Simulation summary

An O atom (neighbours Ga at 1.82 Å (which has 4 O), Ga at 1.86 Å (4 O), Zn at 1.98 Å (5 O); 3.28 Å from the defect) at an O vacancy (charge 0; the missing O was bonded to 2 In and 2 Zn; nearest metals In at 1.4 Å, Zn at 2.0 Å, Zn at 2.0 Å, Zn at 3.3 Å and Ga at 3.3 Å) in a-InGaZnO4 obtained at a quenching rate of 270 K ps⁻¹ was studied in r2SCAN (remark: such values missed their lab check; a learned potential made the glass; the structure isn't a minimum in HSE06; includes a lasting rearrangement of the glass), where its electric quadrupole coupling constant C_Q of the O-17 nucleus equals 4.53 MHz and its electric-field-gradient (EFG) asymmetry η equals 0.68.
Within LAK on r2SCAN geometries, an O atom (bonded to 1 In, 1 Ga and 1 Zn; 2.88 Å from the defect) at an O vacancy (charge +2; the missing O was bonded to 1 In, 1 Ga and 2 Zn; nearest metals Zn at 2.3 Å, In at 2.7 Å, Zn at 2.7 Å, Ga at 2.9 Å and Ga at 3.3 Å) in amorphous In-Ga-Zn oxide (In:Ga:Zn = 3:1:2) (remark: such values missed their lab check; a learned potential made the glass) is found to have an electric quadrupole coupling constant C_Q of the O-17 nucleus of 3.27 MHz.
An O atom (bonded to 1 In, 1 Ga and 2 Zn; 2.67 Å from the defect) at an O vacancy (charge 0; the missing O was bonded to 1 Ga and 3 Zn; nearest metals Zn at 1.4 Å, Ga at 1.6 Å, Zn at 2.0 Å, Zn at 2.0 Å and Ga at 3.1 Å) in amorphous In-Ga-Zn oxide (In:Ga:Zn = 1:3:2) was studied in LAK on r2SCAN geometries (remark: such values missed their lab check; a learned potential made the glass; the sign means little, as η is near 1), where its electric quadrupole coupling constant C_Q of the O-17 nucleus equals -3.09 MHz.
An O atom (bonded to 4 In; to 3 In without the defect; 2.99 Å from the defect) at interstitial H (charge -1; as a hydroxyl; nearest metals In at 2.4 Å, In at 2.6 Å, In at 2.6 Å, In at 2.9 Å and In at 3.0 Å) in amorphous oxide of In and Zn in the atomic ratio 5:1 was studied in r2SCAN (remark: such values missed their lab check; a learned potential made the glass; it may ionize in a larger cell; metals trap two of the electrons, and in HSE06 such forms are almost never as stable as charge +1; includes a lasting rearrangement of the glass), where its electric quadrupole coupling constant C_Q of the O-17 nucleus equals 2.96 MHz and its electric-field-gradient (EFG) asymmetry η equals 0.42.
An O atom (bonded to 3 In at 2.11 to 2.16 Å) in amorphous InGaZnO_x (In/Ga/Zn molar ratio 5/1/3) (undefected host, quenched structure no. 1) was studied in r2SCAN with semicore states (remark: such values missed their lab check; a learned potential made the glass), where its electric quadrupole coupling constant C_Q of the O-17 nucleus equals 2.27 MHz.
Within LAK on r2SCAN geometries, an O atom (bonded to 3 In; 2.95 Å from the defect) at an O vacancy holding one H (charge -1; as H on metal; the missing O was bonded to 3 In; nearest metals In at 1.7 Å, In at 1.9 Å, In at 2.4 Å, Ga at 3.4 Å and In at 3.4 Å) in amorphous oxide of In and Ga in the atomic ratio 1:1 (remark: such values missed their lab check; a learned potential made the glass; metals trap two of the electrons, and in HSE06 such forms are almost never as stable as charge +1) is found to have an electric quadrupole coupling constant C_Q of the O-17 nucleus of 3.41 MHz.
An O atom (bonded to 4 In; 2.82 Å from the defect) at interstitial H (charge -1; as H on metal; nearest metals In at 1.9 Å, In at 2.3 Å, In at 2.9 Å, Ga at 3.1 Å and Ga at 3.4 Å) in amorphous In-Ga-Zn oxide (In:Ga:Zn = 10:1:1) was studied in LAK on r2SCAN geometries (remark: such values missed their lab check; a learned potential made the glass; usually not the lowest form at this charge), where its electric quadrupole coupling constant C_Q of the O-17 nucleus equals 2.10 MHz.
An O atom (bonded to 3 Ga; 3.29 Å from the defect) at an O vacancy holding one H (charge -1; as H on metal; the missing O was bonded to 3 Ga; nearest metals Ga at 1.7 Å, Ga at 1.9 Å, Ga at 2.3 Å, Ga at 3.4 Å and Ga at 3.6 Å) in amorphous Ga2O3 was studied in LAK on r2SCAN geometries (remark: such values missed their lab check; a learned potential made the glass; metals trap two of the electrons, and in HSE06 such forms are almost never as stable as charge +1), where its electric quadrupole coupling constant C_Q of the O-17 nucleus equals 4.60 MHz.
An O atom (bonded to 2 In, 1 Ga and 1 Zn at 1.92 to 2.30 Å) in amorphous InGaZnO_x (In/Ga/Zn molar ratio 4/2/3) (undefected host, quenched structure no. 4) was studied in LAK on r2SCAN geometries (remark: such values missed their lab check; a learned potential made the glass), where its electric quadrupole coupling constant C_Q of the O-17 nucleus equals 1.83 MHz.
An O atom (bonded to 2 In, 1 Ga and 1 Zn; 3.69 Å from the defect) at interstitial H (charge -1; as a hydroxyl; nearest metals In at 2.7 Å, In at 2.8 Å, In at 2.9 Å, In at 3.0 Å and Zn at 3.1 Å) in amorphous InGaZnO_x (In/Ga/Zn molar ratio 3/1/1) was studied in r2SCAN (remark: such values missed their lab check; a learned potential made the glass; metals trap two of the electrons, and in HSE06 such forms are almost never as stable as charge +1; includes a lasting rearrangement of the glass), where its electric quadrupole coupling constant C_Q of the O-17 nucleus equals -3.49 MHz and its electric-field-gradient (EFG) asymmetry η equals 0.60.
An O atom (neighbours In at 2.11 Å (which has 6 O), In at 2.20 Å (6 O), In at 2.22 Å (6 O), In at 2.58 Å (4 O); 2.79 Å from the defect) at an O vacancy holding one H (charge +1; as H on metal; the missing O was bonded to 3 In; nearest metals In at 2.0 Å, In at 2.1 Å, In at 2.8 Å, In at 3.3 Å and In at 3.7 Å) in amorphous oxide of In and Zn in the atomic ratio 2:1 was studied in LAK on r2SCAN geometries (remark: such values missed their lab check; a learned potential made the glass), where its electric quadrupole coupling constant C_Q of the O-17 nucleus equals -1.43 MHz and its electric-field-gradient (EFG) asymmetry η equals 0.60.
An O atom (bonded to 2 Ga and 1 Zn; 3.19 Å from the defect) at interstitial H (charge -1; as a hydroxyl; nearest metals Ga at 2.3 Å, Zn at 2.4 Å, Ga at 2.5 Å, Ga at 2.6 Å and Ga at 2.7 Å) in amorphous oxide of Ga and Zn in the atomic ratio 5:1 was studied in r2SCAN (remark: such values missed their lab check; a learned potential made the glass; metals trap two of the electrons, and in HSE06 such forms are almost never as stable as charge +1; includes a lasting rearrangement of the glass), where its electric quadrupole coupling constant C_Q of the O-17 nucleus equals 4.35 MHz and its electric-field-gradient (EFG) asymmetry η equals 0.50.
An O atom (bonded to 2 In and 2 Zn at 1.94 to 2.15 Å) in amorphous InGaZnO_x (In/Ga/Zn molar ratio 1/2/1) (undefected host, quenched structure no. 1) was studied in r2SCAN with semicore states (remark: such values missed their lab check; a learned potential made the glass; the sign means little, as η is near 1), where its electric quadrupole coupling constant C_Q of the O-17 nucleus equals 1.38 MHz.
An O atom (bonded to 4 In at 2.11 to 2.32 Å) in amorphous In-Ga-Zn oxide (In:Ga:Zn = 4:1:1) (defect-free, quenched sample 1) was studied in HSE06 on r2SCAN geometries (remark: such values missed their lab check; a learned potential made the glass), where its electric quadrupole coupling constant C_Q of the O-17 nucleus equals 2.71 MHz.
An O atom (bonded to 2 In and 2 Zn; 3.09 Å from the defect) at an O vacancy holding one H (charge -1; as H on metal; the missing O was bonded to 2 In and 1 Ga; nearest metals In at 1.9 Å, Ga at 2.1 Å, In at 2.3 Å, Zn at 2.7 Å and Zn at 3.2 Å) in amorphous InGaZnO_x (In/Ga/Zn molar ratio 2/1/1) was studied in HSE06 on r2SCAN geometries (remark: such values missed their lab check; a learned potential made the glass; it may ionize in a larger cell; metals trap two of the electrons, and in HSE06 such forms are almost never as stable as charge +1), where its electric quadrupole coupling constant C_Q of the O-17 nucleus equals -1.53 MHz.
Within HSE06 on r2SCAN geometries, an O atom (bonded to 2 Ga and 1 Zn; 3.51 Å from the defect) at interstitial H (charge -1; as H on metal; nearest metals Ga at 1.6 Å, Ga at 2.2 Å, Ga at 3.0 Å, Zn at 3.1 Å and Zn at 3.3 Å) in amorphous oxide of Ga and Zn in the atomic ratio 1:1 (remark: such values missed their lab check; a learned potential made the glass; usually not the lowest form at this charge) is found to have an electric quadrupole coupling constant C_Q of the O-17 nucleus of 5.05 MHz.